r²SCAN+rVV10 predicts that the (001) surface of NiAuSn4 [P21/c] (9.9 Å film) has a surface energy of 0.56 J/m2.
r2SCAN gives As substituting for S in NaLiH2S2 [C2] (1 in 8) a net spin moment of the cell of 1 μB.